reaction SiHCl3* → SiHCl2* + Cl* on Co/Si-terminated CoSi(100) precovered with 8.5 Cl per nm², cell cross-section 1.17 nm^2 by RPBE//rev-vdW-DF2 (remark: the saddle has no imaginary mode on a rigid slab; the layer rearranges into a higher form than its reference, and a lower one may exist; it binds differently on the clean surface) → transition-state energy relative to that on the clean surface, both referenced to the gas phase 4.46 eV
amorphous Zr2Al2O7, one H2 molecule, at one cell's bottleneck, in a ring of 3 Al, 1 Zr and 4 O atoms, centred 1.64 Å from the nearest atom of the undisturbed glass, closest contact H to O 1.76 Å, at the transition state by r2SCAN+rVV10 (remark: a learned potential made the glass; for the intact gas, which may also react with the glass; a lower path may be missing) → harmonic vibrational frequency of the guest's highest mode with the glass atoms frozen 4000 cm-1, guest harm. vib. freq. (2nd highest, glass fixed) 1400 cm-1, 3rd highest harmonic vibrational wavenumber of the guest in the rigid glass 1130 cm-1, 4th highest harmonic vibrational wavenumber of the guest in the rigid glass 750 cm-1, 5th highest harmonic vibrational wavenumber of the guest in the rigid glass 650 cm-1
an N vacancy near the interface of Si2N2O on Si(001), 0.4 Å into the amorphous Si2N2O from interface 1, at a site bonded to 3 Si by HISS (remark: one site in one model; one charge is only metastable; the same calculation in HSE06 missed its lab check) → +1/0 CTL with respect to the VBM of Si 1.72 eV, +1/-1 CTL with respect to the VBM of Si 1.52 eV
Ti5Si3 (P6_3/mcm), migration of the He interstitial, at the highest-energy transition state for diffusion along [001], He coordinated by 6 Ti by DFT-r2SCAN → shortest He-Ti interatomic distance 2.14 angstrom, distance from He to the nearest ideal Ti lattice site 2.02 angstrom, He jump distance 2.56 angstrom
Ti(CH3)Cl3* + H* → TiCl3* + CH4* step on Si-terminated TiSi2(111) in the C54 structure at 17.6 nm⁻² H precoverage, cell cross-section 1.36 nm^2 by rev-vdW-DF2 (remark: this method missed its lab check on clean surfaces' barriers; the surface itself rearranges; the layer rearranges into a higher form than its reference, and a lower one may exist; it may split as it lands; the layer has a lower arrangement that the search missed; the barrier may be far too high, as the path may not begin at the reactant's lowest pose; the search may have missed a lower arrangement of the layer; may include a further rebuilding of the surface) → E_act vs. separately adsorbed reactants 1.33 eV
Ge, (V_Ge–F_i) defect complex, at the measured lattice, charge +1, Cs symmetry, atom: the defect's F, with 1 Ge as neighbours by DFT-r2SCAN (remark: a nearby empty level may soften the modes too much; the cell may be too small; may depend on the cell's size and k-points) → maximum eigenvalue of the atom's 3×3 on-site Hessian block (all other atoms frozen) 13.2 eV/Å², on-site force constant along the intermediate principal axis (all other atoms fixed) 1.13 eV/Å², on-site force constant along the softest direction (all other atoms fixed) 0.86 eV/Å²
alpha-quartz SiO2 (P3_221), Bi_Si defect, charge 0, spin 1/2, about C1 symmetry, nucleus: O with 1 Si at 1.61 Å and 1 Bi at 2.02 Å, 3.38 Å from the atom with the most spin by DD-PBE0 on HSE06 geometries → isotropic hyperfine parameter a for ¹⁷O -56.5 MHz, ¹⁷O dipolar hyperfine coupling T (A∥ = a_iso + 2T) -18.6 MHz, ¹⁷O quadrupole coupling constant -6.01 MHz, Voronoi spin population of the atom 0.098 electrons
AlPd (P2_13), Al substituting for Pd and paired with an Pd self-interstitial, most stable configuration found by PBEsol + dilute-defect thermodynamics with r2SCAN vibrations (remark: not checked against measurements) → log10 of the equilibrium defect site fraction (per lattice site) at 400 °C, on-stoichiometry -25.7, log10 ceq (per lattice site) at 400 °C, Al-rich by 0.2 at.% -21.5, log10 ceq (per lattice site) at 400 °C, Pd-rich by 0.2 at.% -29.8